PaIr$_{2}$BeB (space group I4mm, no. 107)
functional: r²SCAN
remark: the magnetic order is undecided
energy change from FM to the most stable non-FM ordering: 0.0 meV per magnetic atom

L12 VPt$_{3}$
functional: r2SCAN, from the Fermi surface
average plasma frequency: 4.63 eV

LuBr2F (space group Immm)
functional: r²SCAN
maximum zone-center phonon frequency without the nonanalytic correction: 423 cm^-1
position of the strongest Raman peak between 120 and 400 cm⁻¹: 163 cm^-1
Raman efficiency of the most intense line between 120 and 400 cm⁻¹: 125.0 10⁻⁹ per cm and steradian
combined scattering efficiency of all Raman peaks from 120 to 400 cm⁻¹ (longitudinal optical phonons omitted): 126.1 10⁻⁹ per cm and steradian
area of the most intense Raman band in the 120–400 cm⁻¹ range as a percentage of the full-spectrum area: 47 %

K$_{2}$Pt$_{2}$B (space group I4cm, no. 108)
functional: r2SCAN, for the best-conducting or the mean polarisation
lowest plasmon energy for the electric field along the most conductive direction or averaged over directions: 1.09 eV

CuGe$_{2}$O$_{3}$(PO$_{4}$) (space group R3, no. 146)
functional: r2SCAN+rVV10
magnetization M: 0.0 μ_B/atom

Rb$_{2}$BiInBr$_{6}$ (space group P-1, no. 2)
functional: r2SCAN+rVV10
theoretical band gap: 1.4 eV

La$_{3}$NpO$_{8}$ (space group C2/c, no. 15)
functional: r²SCAN
magnetization M: 0.0 μ_B/atom

MgSb$_{2}$Te$_{4}$ (space group R-3m, no. 166)
functional: HSE06 with spin-orbit coupling
E$_{inv}$ (HSE06, negative for inverted bands): 0.27 eV
E$_{g}$ (HSE06+SOC): 0.27 eV
HSE06 topological band gap: 0.00 eV

CsBaP (space group P6$_{3}$/mmc, no. 194)
functional: r2SCAN+rVV10
ρ: 4.93 g cm⁻³
atomisation energy per atom: 3.06 eV atom⁻¹

TaVP (space group Pnma)
functional: r²SCAN
ρ: 10.55 g cm⁻³
energy relative to competing phases: -54 meV per atom
atomisation energy per atom: 6.25 eV atom⁻¹
DOS at the Fermi level: 0.57 per eV per atom

AsTeI (space group P2$_{1}$/m, no. 11)
functional: r2SCAN+D4
closest approach in energy of the top valence band to the next lower band around the VBM: 0.23 eV
smallest principal effective mass of holes: 0.49 mₑ
effective hole mass m$_{h}$* along the direction of largest mass: 2.32 mₑ
VB1–VB2 splitting at the VBM: 0.58 eV
electron effective mass averaged in the layer plane: 0.27 mₑ

TlIn(BO3)2 (space group R-3)
functional: HSE
volume per atom: 11 A^3/atom

KDyTi$_{2}$O$_{6}$ (space group Pmc2$_{1}$, no. 26)
functional: r²SCAN
volume per atom: 12 A^3/atom

Fr2GeF6 (space group Fm-3m)
functional: HSE
theoretical E$_{g}$ (direct): 8.25 eV
ρ: 5.20 g cm⁻³
energy relative to competing phases: -79 meV per atom

barium tetrafluoroborate (Ba(BF$_{4}$)$_{2}$) (space group C2/m, no. 12)
functional: r2SCAN+rVV10
ρ: 3.83 g cm⁻³
energy relative to competing phases: -91 meV per atom
atomisation energy per atom: 5.53 eV atom⁻¹

SbTeCl (space group P3m1, no. 156)
functional: derived from G0W0 from r2SCAN (with r2SCAN's spin-orbit coupling added)
theoretical absolute difference between the G0W0+SOC band gap and 1.7 eV: 0.23 eV

Al$_{2}$I$_{3}$Br$_{3}$ (space group P31m, no. 157)
functional: rev-vdW-DF2
ρ: 4.41 g cm⁻³
energy relative to competing phases: 32 meV per atom

chalcopyrite BeCN$_{2}$
functional: r²SCAN
magnetization M: 0.0 μ_B/atom

Li$_{2}$RhSb (space group F-43m, no. 216)
functional: PBEsol, Reuss's bound at 300 K
PBEsol Reuss bulk modulus K$_{R}$ at 300 K: 85.8 GPa

Ni3ZnN (space group Pm-3m)
functional: PBEsol, fully quasi-harmonic
PBEsol orientation-averaged coefficient of linear thermal expansion α at 300 K in the full quasiharmonic approximation: 10.8 ppm/°C

Li$_{4}$OsH$_{6}$ (space group R-3c, no. 167)
functional: r2SCAN+rVV10
theoretical E$_{g}$ (direct): 3.15 eV

TcAlGe (space group I4mm, no. 107)
functional: r²SCAN
ρ: 7.73 g cm⁻³

Na$_{6}$(CN$_{2}$)$_{2}$ClF (space group P-3m1, no. 164)
functional: HSE
high-frequency dielectric constant ε$_{∞}$: 2.45
lowest Γ-point optical vibrational wavenumber: -92 cm^-1
top of the phonon spectrum at Γ with the LO–TO correction applied: 2127 cm^-1

LiTbCr$_{2}$O$_{8}$ (space group P-4n2, no. 118)
functional: r²SCAN
heat of formation: -2.4 eV atom⁻¹